Calculated properties

Within r²SCAN+U, orthorhombic EuMn2O5 [Pbam] is found to have a mean Bader atomic volume of europium of 14.5 Å^3, a mean Bader atomic volume of manganese of 7.8 Å^3 and a mean Bader atomic volume of oxygen of 12.2 Å^3. Within r²SCAN+U, triclinic ZnV2O4 [P1] is found to have a mean Bader atomic volume of zinc of 9.0 Å^3, a mean Bader atomic volume of vanadium of 8.5 Å^3 and a mean Bader atomic volume of oxygen of 12.3 Å^3. Within r²SCAN, SrCuCrSe3 [P21/m] is found to have a mean Bader atomic volume of strontium of 19.0 Å^3, a mean Bader atomic volume of copper of 13.0 Å^3, a mean Bader atomic volume of chromium of 11.0 Å^3 and a mean Bader atomic volume of selenium of 29.4 Å^3. Within r²SCAN, monoclinic La6IrPt2N [P2_1/c] is found to have a mean Bader atomic volume of lanthanum of 25.1 Å^3, a mean Bader atomic volume of iridium of 31.7 Å^3, a mean Bader atomic volume of platinum of 36.3 Å^3 and a mean Bader atomic volume of nitrogen of 16.4 Å^3. monoclinic Ce2TaS6 [P2_1/c] was studied in r²SCAN, where its mean Bader atomic volume of cerium equals 18.7 Å^3, its mean Bader atomic volume of tantalum equals 11.6 Å^3 and its mean Bader atomic volume of sulfur equals 25.5 Å^3. Within r²SCAN+U, trigonal PaNbVO6 [P-31c] is found to have a mean Bader atomic volume of protactinium of 15.7 Å^3, a mean Bader atomic volume of niobium of 9.1 Å^3, a mean Bader atomic volume of vanadium of 9.2 Å^3 and a mean Bader atomic volume of oxygen of 12.7 Å^3. Within r²SCAN, monoclinic Sr3IrIn3 [C2/m] is found to have a mean Bader atomic volume of strontium of 22.2 Å^3, a mean Bader atomic volume of iridium of 33.0 Å^3 and a mean Bader atomic volume of indium of 38.6 Å^3. Within r²SCAN, tetragonal CaBi2S2F4 [I4/mmm] is found to have a mean Bader atomic volume of calcium of 11.4 Å^3, a mean Bader atomic volume of bismuth of 18.2 Å^3, a mean Bader atomic volume of sulfur of 23.3 Å^3 and a mean Bader atomic volume of fluorine of 13.4 Å^3. Within r²SCAN+rVV10, Ag2AuBr6 [P21/c] is found to have a mean Bader atomic volume of silver of 20.6 Å^3, a mean Bader atomic volume of gold of 20.5 Å^3 and a mean Bader atomic volume of bromine of 31.6 Å^3. monoclinic Ti6CuAl3 [P2_1/m] was studied in r²SCAN, where its mean Bader atomic volume of titanium equals 13.7 Å^3, its mean Bader atomic volume of copper equals 18.1 Å^3 and its mean Bader atomic volume of aluminum equals 19.9 Å^3. Within r²SCAN, orthorhombic Sc5TaRu6 [Cmmm] is found to have a mean Bader atomic volume of scandium of 9.9 Å^3, a mean Bader atomic volume of tantalum of 14.0 Å^3 and a mean Bader atomic volume of ruthenium of 21.7 Å^3. LaCe2O4I [P4/mmm] was studied in r²SCAN+U, where its mean Bader atomic volume of lanthanum equals 18.1 Å^3, its mean Bader atomic volume of cerium equals 20.9 Å^3, its mean Bader atomic volume of oxygen equals 14.8 Å^3 and its mean Bader atomic volume of iodine equals 47.0 Å^3. LaNi2Al [R-3m] was studied in r²SCAN, where its mean Bader atomic volume of lanthanum equals 23.0 Å^3, its mean Bader atomic volume of nickel equals 20.1 Å^3 and its mean Bader atomic volume of aluminum equals 10.5 Å^3. Within r²SCAN, orthorhombic Ti2Rh5P [Pbam] is found to have a mean Bader atomic volume of titanium of 8.8 Å^3, a mean Bader atomic volume of rhodium of 15.7 Å^3 and a mean Bader atomic volume of phosphorus of 12.9 Å^3. orthorhombic V2FeRh3 [Cmmm] was studied in r²SCAN, where its mean Bader atomic volume of vanadium equals 9.6 Å^3, its mean Bader atomic volume of iron equals 11.0 Å^3 and its mean Bader atomic volume of rhodium equals 16.6 Å^3. C6H4Cu2N4S2 [P21/c] was studied in r²SCAN+rVV10, where its mean Bader atomic volume of copper equals 13.6 Å^3, its mean Bader atomic volume of carbon equals 10.1 Å^3, its mean Bader atomic volume of nitrogen equals 16.5 Å^3, its mean Bader atomic volume of hydrogen equals 6.2 Å^3 and its mean Bader atomic volume of sulfur equals 24.4 Å^3.